Ga dangling bond back-bonded to three N atoms near the interface of SiO₂ on the polar faces of GaN, 0.7 Å into the GaN from interface 1, the Ga face, (0001), of GaN against SiO2, total charge 0, reaction: among the atoms of Ga-H + H2O, a step that breaks Ga-H and O-H and forms Ga-O, Ga-H and H-H by HISS (remark: one path at one site in one model; not checked against measurements) -> reaction energy (final less initial state) 1.09 eV